Simulation summary

crystal  case  theory  remark  result
OH-covered SiO2 (101) surface (α-cristobalite model) with 4.9 (Si-O)3Si-OH groups per nm²  etch step F2(g) → F (near the surface, with no covalent bond to it) + F (on the site's own Si), with none of the surface's bonds parted, where F isn't free, but shares its unpaired electron with O, 2.1 Å away (the first reaction of F2 near the Si-O back bond of (*O)3SiF), 1.63 nm^2 surface supercell  rev-vdW-DF2//r2SCAN+rVV10  not checked against measurements  initial-state adsorption energy E_ads (negative values indicate binding) -0.15 eV
reaction cyclo[CCCHCHCH]* → CCHCHCHC* on Ru/Si-terminated CsCl-type RuSi(110)  -  harmonic transition-state theory on rev-vdW-DF2  this method missed its lab check on barriers  base-10 logarithm of the forward reaction rate constant in s⁻¹ at 200 °C 4.6; base-10 logarithm of the forward reaction rate constant in s⁻¹ at 300 °C 6.1; base-10 logarithm of the forward reaction rate constant in s⁻¹ at 400 °C 7.2; log10 k_r (s⁻¹) for the reverse reaction at 300 °C 5.7